First-principles data

CaZnGa3, slab model of the (100) surface, thickness ≈ 8 Å, Eu substituted for the outermost Ca / r2SCAN / mean density of states in a window of roughly ±0.2 eV centred on EF: 0.562 states/eV per atom / DOS spin polarization near EF: 21.73 % / max. atomic spin moment ms: 6.962 μ_B
Mg2YPd4Al in #166 / PBEsol / mean density of states in a window of roughly ±0.4 eV centred on EF: 0.396 states/eV per atom
Heusler MnCo2Si in Fm-3m, Zn substituting for Co, 1 in 16 / r2SCAN (remark: doubtful) / total magnetization of the cell: 39.77 μ_B
MgRhNiIn in #216, neutral V_Mg center, 32-atom supercell, elemental reference states / MACE-MPA-0 (machine-learned potential) / E_form: 2.37 eV
B6P2AsSb3 in P3m1, neutral B vacancy (next to 3 As and 1 Sb), 48-atom cell, from the pure elements / PBEsol (remark: doubtful) / E_form: 1.41 eV
YAgAl in #156 / HSEsol / mean density of states in a window of roughly ±0.4 eV centred on EF: 0.389 states/eV per atom
RbCrSnSe4 in #6, neutral V_Se center (site 1 of 4), supercell size: 28 atoms / PBEsol+DMFT / long-time d-shell moment in the paramagnet (maximum over sites): 3.897 μ_B / maximum instantaneous local moment of a d shell: 4.018 μ_B
Ag2HfCl6 in P-31m, sheet, 4 layers / r2SCAN+D3(BJ) / computed minimum direct energy gap: 3.032 eV
In4PAs3 (100) in #31, 6.4 Å thin film / HSE06 / computed Eg: 1.08 eV
Mg2VO3 in #71, neutral v_V center, 48-atom supercell, elemental reference states / PBEsol (remark: doubtful) / E_form: -0.80 eV
Na2Li2SrP2 in #166 / RS-DDH / computed largest eigenvalue gap in the neighborhood of the Fermi level: 1.925 eV / computed occupied-unoccupied gap: 1.925 eV
Zn8AgSe9 in #160, distant dopant pair / r2SCAN+D3(BJ)-ATM / computed largest eigenvalue gap in the neighborhood of the Fermi level: 1.715 eV / computed occupied-unoccupied gap: 0.000 eV